DFT results

formula, case, method, remark, result
an adlayer of atomic I on Si-terminated hexagonal MoSi2(10-11), 1.07 nm² cell, rev-vdW-DF2, not checked against measurements, "average formation energy per adsorbate at a coverage of 5.6 nm⁻², relative to gas-phase I2 -1.29 eV"
an adlayer of atomic H on Co(0001), 0.85 nm² cell, r2SCAN+rVV10//rev-vdW-DF2, not checked against measurements; its magnetic state may differ from rev-vdW-DF2's, "average formation energy per adsorbate at a coverage of 23.5 nm⁻², relative to gas-phase H2 -0.30 eV"
an adlayer of CH on Si-terminated NiSi2(111), 1.15 nm² cell, optB88-vdW//rev-vdW-DF2, "not checked against measurements; the surface itself rearranges; may be far too high, as forms that rebuild the surface were set aside", "mean reaction energy per adsorbate for forming the adlayer from CH4(g) and H2(g), at 7.8 nm⁻² 1.58 eV"
an adlayer of atomic Br on Si-terminated TiSi(210) (axes b < c < a), 0.97 nm² cell, r2SCAN+rVV10//rev-vdW-DF2, not checked against measurements, "average formation energy per adsorbate at a coverage of 1.0 nm⁻², relative to gas-phase Br2 -2.11 eV; average formation energy per adsorbate at a coverage of 2.1 nm⁻², relative to gas-phase Br2 -2.11 eV; average formation energy per adsorbate at a coverage of 4.1 nm⁻², relative to gas-phase Br2 -2.06 eV; average formation energy per adsorbate at a coverage of 6.2 nm⁻², relative to gas-phase Br2 -1.97 eV; average formation energy per adsorbate at a coverage of 7.2 nm⁻², relative to gas-phase Br2 -1.91 eV; average formation energy per adsorbate at a coverage of 8.2 nm⁻², relative to gas-phase Br2 -1.76 eV"
CH3O* adlayer on Sc–Si-terminated ScSi(010) (axis lengths c < a < b), 1.16 nm² cell, rev-vdW-DF2, not checked against measurements, "adlayer formation energy per adsorbate at 0.9 nm⁻², from CH4(g), H2O(g) and H2(g) -0.69 eV; adlayer formation energy per adsorbate at 2.6 nm⁻², from CH4(g), H2O(g) and H2(g) -0.69 eV"
an adlayer of Me-amd on Al-terminated RuAl(100), "1.61 nm² cell, Me-amd: N,N'-dimethylacetamidinate", r2SCAN+rVV10//rev-vdW-DF2, "not checked against measurements; a forced packing, past saturation", "adlayer formation energy per adsorbate at 4.3 nm⁻², from CH4(g), NH3(g) and H2(g) 3.66 eV"
adsorbed layer of F atoms on Al/Rh-terminated RhAl(110), 1.01 nm² cell, rev-vdW-DF2, not checked against measurements; the surface itself rearranges, "average formation energy per adsorbate at a coverage of 9.9 nm⁻², relative to gas-phase F2 -3.56 eV"
CHC adsorbate layer on the mixed Ni–Si termination of NiSi(010) (axis convention b < a < c), 1.16 nm² cell, optB88-vdW//rev-vdW-DF2, not checked against measurements, "mean reaction energy per adsorbate for forming the adlayer from CH4(g) and H2(g), at 0.9 nm⁻² 2.84 eV"
an adlayer of CH3CH(CH3)O on N/Ti-terminated TiN(100), 1.07 nm² cell, optB88-vdW//rev-vdW-DF2, not checked against measurements, "adlayer formation energy per adsorbate at 0.9 nm⁻², from CH4(g), H2O(g) and H2(g) 0.64 eV; adlayer formation energy per adsorbate at 3.7 nm⁻², from CH4(g), H2O(g) and H2(g) 0.44 eV; adlayer formation energy per adsorbate at 4.7 nm⁻², from CH4(g), H2O(g) and H2(g) 0.53 eV; adlayer formation energy per adsorbate at 5.6 nm⁻², from CH4(g), H2O(g) and H2(g) 0.69 eV; adlayer formation energy per adsorbate at 6.5 nm⁻², from CH4(g), H2O(g) and H2(g) 1.05 eV"
an adlayer of atomic N on Mo/N-terminated β-Mo2N(001), 1.08 nm² cell, RPBE//rev-vdW-DF2, not checked against measurements; lies above a mixture of thinner and denser layers in rev-vdW-DF2, "average formation energy per adsorbate at a coverage of 3.7 nm⁻², relative to gas-phase N2 -0.61 eV"
an adlayer of CH on Ni(111), 0.85 nm² cell, r2SCAN+rVV10//rev-vdW-DF2, not checked against measurements, "mean reaction energy per adsorbate for forming the adlayer from CH4(g) and H2(g), at 15.3 nm⁻² 1.68 eV"
CH3C adlayer on the Co/Si-terminated CoSi2(110) surface, 1.21 nm² cell, optB88-vdW//rev-vdW-DF2, "not checked against measurements; the surface itself rearranges; a forced packing, past saturation", "mean reaction energy per adsorbate for forming the adlayer from CH4(g) and H2(g), at 10.7 nm⁻² 2.55 eV"
adsorbed BH on the (111) surface of iridium, 1.03 nm² cell, r2SCAN+rVV10//rev-vdW-DF2, -, "mean reaction energy per adsorbate for forming the adlayer from BH3(g) and H2(g), at 15.5 nm⁻² -2.21 eV; mean reaction energy per adsorbate for forming the adlayer from BH3(g) and H2(g), at 17.4 nm⁻² -1.96 eV; mean reaction energy per adsorbate for forming the adlayer from BH3(g) and H2(g), at 21.3 nm⁻² -1.60 eV; mean reaction energy per adsorbate for forming the adlayer from BH3(g) and H2(g), at 23.3 nm⁻² -1.43 eV"
N(CH3)2 adlayer on the Si-terminated IrSi(011) surface (axes b < a < c), 1.57 nm² cell, r2SCAN+rVV10//rev-vdW-DF2, not checked against measurements, "adlayer formation energy per adsorbate at 4.4 nm⁻², from CH4(g), NH3(g) and H2(g) 0.94 eV; adlayer formation energy per adsorbate at 5.1 nm⁻², from CH4(g), NH3(g) and H2(g) 1.01 eV"
layer of Cl(ads) on N-terminated ε-TaN(10-11), 1.12 nm² cell, r2SCAN+rVV10//rev-vdW-DF2, not checked against measurements; the surface itself rearranges, "average formation energy per adsorbate at a coverage of 10.7 nm⁻², relative to gas-phase Cl2 -2.36 eV; average formation energy per adsorbate at a coverage of 12.5 nm⁻², relative to gas-phase Cl2 -1.98 eV"
layer of F adatoms on the (0001) surface of Ru, 1.02 nm² cell, r2SCAN+rVV10//rev-vdW-DF2, -, "average formation energy per adsorbate at a coverage of 15.7 nm⁻², relative to gas-phase F2 -2.89 eV; average formation energy per adsorbate at a coverage of 19.6 nm⁻², relative to gas-phase F2 -2.44 eV"
adsorbed layer of H atoms on Si-terminated tetragonal WSi2(112), 1.24 nm² cell, rev-vdW-DF2, not checked against measurements, "average formation energy per adsorbate at a coverage of 16.9 nm⁻², relative to gas-phase H2 -0.17 eV"
an adlayer of Me-amd on Al-terminated θ-CuAl2(001), "1.46 nm² cell, Me-amd: N,N'-dimethylacetamidinate", r2SCAN+rVV10//rev-vdW-DF2, "not checked against measurements; the surface itself rearranges; at best metastable in rev-vdW-DF2; may be far too high, as forms that rebuild the surface were set aside", "adlayer formation energy per adsorbate at 4.8 nm⁻², from CH4(g), NH3(g) and H2(g) 4.45 eV"
adlayer of MoCp on Mo(111), 1.55 nm² cell, optB88-vdW//rev-vdW-DF2, "not checked against measurements; at best metastable in rev-vdW-DF2; a forced packing, past saturation; lies above a mixture of thinner and denser layers in rev-vdW-DF2", "integral formation energy per adsorbate at 5.2 nm⁻², Mo(s)/CH4(g)/H2(g) references 5.36 eV"
an adlayer of atomic Ti on Al-terminated Al3Ti(110), 1.4 nm² cell, r2SCAN+rVV10//rev-vdW-DF2, not checked against measurements; the surface itself rearranges; the program warned about an electronic state, "average formation energy per adsorbate with respect to solid Ti, 17.9 adsorbates/nm² 0.24 eV"
an adlayer of TiCp on Si-terminated C49-TiSi2(021) (axes a < c < b), 1.36 nm² cell, optB88-vdW//rev-vdW-DF2, not checked against measurements; lies above a mixture of thinner and denser layers in rev-vdW-DF2, "integral formation energy per adsorbate at 3.7 nm⁻², Ti(s)/CH4(g)/H2(g) references 3.73 eV"
adsorbed NH2 on the (211) surface of rhodium, 1.07 nm² cell, RPBE//rev-vdW-DF2, lies above a mixture of thinner and denser layers in rev-vdW-DF2, "mean reaction energy per adsorbate for forming the adlayer from NH3(g) and H2(g), at 16.9 nm⁻² 1.06 eV"
an adlayer of atomic N on Si-terminated NbSi2(10-12), 1.53 nm² cell, r2SCAN+rVV10//rev-vdW-DF2, not checked against measurements; the surface itself rearranges; at best metastable in rev-vdW-DF2, "average formation energy per adsorbate at a coverage of 12.4 nm⁻², relative to gas-phase N2 -0.94 eV"
overlayer of NH on Al-terminated Al3Ta(110), 1.4 nm² cell, RPBE//rev-vdW-DF2, not checked against measurements; lies above a mixture of thinner and denser layers in rev-vdW-DF2, "mean reaction energy per adsorbate for forming the adlayer from NH3(g) and H2(g), at 6.5 nm⁻² -0.17 eV"